First-principles data

Compound	Space group	Case	Theory	Remark	Result
SiO2 etching by aqueous OH⁻ plus N(CH3)4⁺ (cluster Si(OH)2F-OSi(OH)3, Si-O bond broken)	-	3 further explicit waters, etchant at 1 mol/L, its parts already together, associative path	LC-ωPBE-D3(BJ)/SMD//B3LYP-D4	this method missed its lab check	Gibbs free energy of activation ΔG‡ at 25 °C for the greatest climb from the reactants or any previously reached minimum 47.6 kJ/mol; per-bond log10 TST rate (rate in s⁻¹) for 1 M preassociated etchant at T = 25 °C 4.5
MoF5(a) + AlH2(a) → MoF4(a) + AlH2F(a) on a Mo(110) surface	-	-	harmonic transition-state theory on r2SCAN+rVV10//rev-vdW-DF2	the same calculation in rev-vdW-DF2 missed its lab check on barriers	log10 of the forward rate coefficient in s⁻¹ per surface site at 200 °C, for unit coverages of the reactants 7.4; log10 of the forward rate coefficient in s⁻¹ per surface site at 300 °C, for unit coverages of the reactants 8.1; log10 of the forward rate coefficient in s⁻¹ per surface site at 400 °C, for unit coverages of the reactants 8.6; base-10 logarithm of the per-site reverse rate constant in s⁻¹ at 300 °C and unit coverages -3.8
the gas-phase dissociative ionization e⁻ + Si(nPr)F3 → Si(nPr)F2 + F⁺ + 2 e⁻	-	-	B2GP-PLYP-D3(BJ)//ωB97X-D3(BJ)	not checked against measurements	thermodynamic threshold (T = 0 K) 24.36 eV
bare (100)-oriented copper surface	-	ordered monolayer of the phosphonic acid C4H11O3P (R-PO(OH)2 → RPO3H* + ½ H2, R = butyl)	optB88-vdW on rev-vdW-DF2 geometries	not checked against measurements; a small difference, which magnifies errors	incremental reaction energy per added molecule (3.94 → 4.51 nm⁻², negative if exothermic) -2.9 eV
bare p(2×2)-reconstructed Ge(100) surface (buckled dimers)	-	etch step COF2(g) → COF (on 1 Ge) + F (on 1 Ge) (COF2 breaking its C-F bond), 1.28 nm² cell	transition-state theory on r2SCAN+rVV10	not checked against measurements	log10 of the rate of passage through the TS in s⁻¹ per free site from the gas-phase reactant at 1 Torr and 250 °C 3.2; log10 of the rate of passage through the TS in s⁻¹ per free site from the gas-phase reactant at 1 Torr and 600 °C 2.2; log10 of the elementary-step rate constant in s⁻¹ from the adsorbed state at T = 25 °C 8.6; log10 of the elementary-step rate constant in s⁻¹ from the adsorbed state at T = 250 °C 10.4; log10 of the elementary-step rate constant in s⁻¹ from the adsorbed state at T = 600 °C 11.3
gaseous SiMe2(SiH3)	-	name: dimethyl(silyl)silicon	ωB97M-V without VV10//ωB97X-D3(BJ)	not checked against measurements	isotropic static electronic polarizability 13.6 Å^3
otherwise unpassivated Si(001)-(2×1)	-	reaction AsH* → As* + H* (decomposition of an adsorbed fragment; the group's H moves to a surface Si atom that is two bonds from its site) bridging the two atoms of one dimer (Si and Si), 2.36 nm² cell	r2SCAN+rVV10	its electronic state is in doubt; the path was followed in a higher electronic state	change in the calculated reaction energy on including ZPE 0.01 eV
low-density a-InGaZnO4 model with ρ = 5.24 g·cm⁻³	-	Ga atom (bonded to 4 O; 3.80 Å from the defect) at interstitial H (charge -1; as a hydroxyl; nearest metals Zn at 2.5 Å, In at 2.5 Å, In at 2.6 Å, Zn at 2.6 Å and In at 3.6 Å)	LAK on r2SCAN geometries	such values missed their lab check; a learned potential made the glass; metals trap two of the electrons, and in HSE06 such forms are almost never as stable as charge +1; includes a lasting rearrangement of the glass	⁷¹Ga quadrupolar coupling constant C_Q 14.8 MHz
Be-doped rock-salt MgO (4 Be replacing Mg in 16 formula units)	-	one quasi-random cell, (001) film at +1% biaxial strain, space group P1	DD-PBE0 on r2SCAN+rVV10 geometries	not checked against measurements	calculated electronic band gap 7.81 eV
the gas-phase reaction BiMe2F → BiMe2 + F	-	-	a collision-limit estimate on CCSD(T)//PBE0-D3(BJ)	not checked against measurements	log10 of the upper limit to the high-pressure-limit rate constant (s⁻¹) at 200 °C -29.0; log10 of the upper limit to the high-pressure-limit rate constant (s⁻¹) at 300 °C -21.1; log10 of the upper limit to the high-pressure-limit rate constant (s⁻¹) at 400 °C -15.5
ferroelectric orthorhombic (Pca2_1) ZrO2 with 1.56% uncompensated oxygen vacancies (per O site)	-	(111) film at 0% biaxial strain, Zr32O63 cell	r2SCAN+rVV10	not checked against measurements	calculated electronic band gap (counting any defect levels) 1.69 eV
InGaZnO4 (R3m) with F on 1.56% of the O sites (7.7×10²⁰ cm⁻³)	-	crystal with Ga and Zn in separate layers, periodic array of neutral dopants, site beside 1 Ga and 3 Zn, at the undoped r2SCAN lattice, site symmetry 3m, no spin-orbit coupling	TASK on r2SCAN geometries	not checked against measurements; another form is close in energy, and other methods may prefer it	doped-to-undoped band velocity ratio at the Fermi surface, corrected for supercell band folding 1; retained spectral weight (unfolded band, Fermi surface) 99 %; proportion of the band's wavefunction weight on F sites at E = E_F 0.3 %; contribution of the replaced host atom to the band at the Fermi surface before doping 0.7 %
aqueous oxidation of the Si-H bond of Si(SiH3)(PH2)(OH)-H (a cluster model of silicon with phosphorus) by peracetic acid	-	3 further explicit waters, etchant at 1 mol/L, multistep oxidation	r2SCAN-D4/SMD//B3LYP-D4	this method missed its lab check; the change with temperature is unreliable	decadic logarithm of the Eyring–Polanyi rate per bond in s⁻¹ at 80 °C with etchant at 1 mol dm⁻³ 2.0
second transition state in the aqueous cleavage of the Si-Ge bond of SiH2(GeH3)-GeH3 (a cluster model of SiGe) by HF with acetic acid	-	3 further explicit waters, etchant at 1 mol/L, its parts already together, associative path; at this point: Si-Ge breaks	ωB97M-V/SMD//B3LYP-D4	-	Wiberg bond index of the Si–Ge bond to the leaving group 0.06; intrinsic atomic orbital partial charge on the central silicon atom 0.91 e; IAO-derived partial atomic charge on the Ge being displaced -0.34 e
C_i at the CoSi2(111)/3C-SiC(111) CSL interface (both surfaces Si-terminated)	-	one solute atom per 1.10 nm², matched at 9:13 surface cells, rotated by 13.9°, SiC strained by 1.5% and 1.5%	RPBE	the same calculation in r2SCAN missed its lab check; an idealized interface, with no sites tried inside the SiC	Rice-Wang ΔW_sep per solute, solute retained on the cleaved CoSi2 surface (< 0 embrittling) 1.08 eV
monoclinic HfO2	-	point defect In_Hf, net spin 2 μB at charge +1 and 1 μB at charge 0	DD-r2SCAN	the same atoms are lower as another defect	total mass-weighted distortion ΔQ (+1/0) 3.33 amu^½ Å; largest shift in atomic position between the relaxed +1 and 0 charge states 0.17 Å
half-Heusler LiInSn	-	-	PBEsol + Boltzmann transport with electron-phonon scattering	the same calculation in r2SCAN missed its lab check on Hall coefficients for a constant mean free path	weak-field ordinary Hall coefficient at 295 K -61.3 ×10⁻¹⁰ m³/C; Hall mobility limited by electron-phonon scattering at T = 295 K 290 cm2/V·s
dissociation of adsorbed Mo(NH)I2 into adsorbed MoNI2 and H on Mo/N-terminated β-Mo2N(001)	-	-	optB88-vdW//rev-vdW-DF2	this method puts whole depositions too far uphill; the program warned about an electronic state	reaction energy with each species adsorbed separately 0.04 eV
Al replacing B next to a vacant N site in a free-standing h-BN monolayer	-	-	dielectric-dependent range-separated hybrid r2SCAN	-	lowest-energy charge state for a mid-gap Fermi level 0.00 e; maximum stable defect charge q_max 1 e; minimum stable charge state -1 e
gas-phase dissociative electron attachment e⁻ + Se(OH)(OEt) → Se(OEt) + OH⁻	-	-	ωB97M-V//ωB97X-D3(BJ)	not checked against measurements	thermodynamic threshold (T = 0 K) 1.14 eV
HfZrO4	Pc	point defect V_O, on the O site with 2 Hf + 2 Zr neighbours at a mean 2.19 Å, net spin 0 μB at charge 0 and 1 μB at charge -1, in a metastable form at charge 0	r2SCAN + one-dimensional multiphonon theory with HSE06 coupling	from an extrapolated curve; near or past the s-wave limit, so it only shows fast capture; such values missed their lab check badly, and real capture can be far faster	direct non-radiative multiphonon capture cross-section for electrons at 300 K, defect initially in charge state 0 2.1e-15 cm²
Pb2ZrTiO6	R3m	point defect In_Pb, on the 3a site with 9 O neighbours at a mean 2.77 Å	r2SCAN with HSE06 band edges	the host's gap is unsure; this method missed its lab check	transition level ε(+/−) measured from the VBM 2.30 eV; transition level ε(+/−) measured down from the CBM 1.58 eV
Al(C2H5)2F adsorbed on the (110) facet of Al3Ta with Al as the terminating layer	-	-	RPBE//rev-vdW-DF2	the same calculation in rev-vdW-DF2 missed its lab check	E_ads (negative if bound) -0.67 eV; formation energy relative to Al(s), CH4(g), HF(g) and H2(g) 1.26 eV
hydroxylated m-ZrO2(-111) with 4.5 × 10¹⁴ bridging OH/cm²	-	reaction O-H* + Hf(OtBu)4 → O-Hf(OtBu)3* + tBuOH (Hf(OtBu)4 = tetrakis(tert-butoxo)hafnium), 1.33 nm² cell	r2SCAN+rVV10	this method missed its lab check on barriers; includes a rearrangement of the surface	activation barrier from the adsorbed state 0.49 eV
a-In-Ga-Zn-O (In:Ga:Zn = 2:1:1) containing an H_i defect	-	171-atom sample no. 5, Fermi level at the conduction band minimum, against ½H2	HSE	a learned potential made the glass; not checked against measurements	site-minimum formation energy, charge +1 -1.43 eV; formation energy E_f at the most favorable site for charge -1, with the -1 state restricted to the hydride 0.90 eV
gas-phase dissociative electron attachment e⁻ + Ti(NH2)2(NMe2) → Ti(NH2)(NMe2) + NH2⁻	-	-	ωB97M-V//ωB97X-D3(BJ)	not checked against measurements; a structure keeps a stray imaginary mode	thermodynamic threshold (T = 0 K) 3.43 eV
[Pb(C6H4N3)(H2O)5]⁺ cation in water	-	roughly pentagonal pyramidal, singlet, ligand bound by 1 ring N; ligand, in any protonation state: benzotriazole	ωB97M-V/SMD//B3LYP-D4 with no outer waters	-	Pb charge in Knizia's intrinsic atomic orbital scheme 1.27 e; intrinsic atomic orbital charge on the benzotriazole ligand -0.59 e; mean IAO charge of the aqua ligands 0.06 e; IAO partial charge of the most positively charged hydrogen atom 0.420 e
gaseous SiMe3(NCO)	-	-	PBE0-D3(BJ)	-	Si-L bond length (L bound through C) 1.863 Å; Si-L bond length (L bound through N) 1.729 Å; q_IAO of the central Si 1.33 e; net atomic charge of the central silicon atom by Bader partitioning 2.95 e
α-cristobalite SiO2(101) with 4.9 NH2 per nm²	-	band of the rock of CH2 bonded to C and N (mixed with the rock of CH3 bonded to C; the lower in wavenumber of 2 such; one mode per cell) at the reacting site after the step N-H* + Hf(NEtMe)4 → N-Hf(NEtMe)3* + HNEtMe, 1.6 nm² cell	GGA-PBEsol	not checked against measurements; one of several forms of this termination; the product may have lower forms; rough, from few k-points	infrared intensity per cell, sum of the two in-plane polarizations 2.7 km/mol
N2* ⟶ 2 N* on RuAl(100) with Al termination	-	-	RPBE//rev-vdW-DF2	not checked against measurements	reaction energy with each species adsorbed separately -0.65 eV
Gd-doped m-Hf0.5Zr0.5O2 (P21/c), 6.25 cat% Gd, with 1.56% compensating O vacancies	-	clamped to the polar phase's (001) plane at +3% biaxial strain, in its own lowest orientation, one quasi-random Hf15Zr15Gd2O63 cell	HSE06 on r2SCAN+rVV10 geometries	not checked against measurements; 4f levels left out	highest occupied electronic level measured from that of the polar Pca2_1 film, with energies lined up at the anions 0.05 eV; conduction-band offset relative to the polar Pca21 film (anion-aligned) 0.51 eV
β-Si3N4	-	point defect Ti_i, charge +2, spin 1, about S6 symmetry, nucleus: Si with 4 N at 1.72 to 1.75 Å, 4.54 Å from the atom with the most spin, mean of 6 alike	r2SCAN on HSE06 geometries	-	Voronoi atomic spin population ρ 0.001 electrons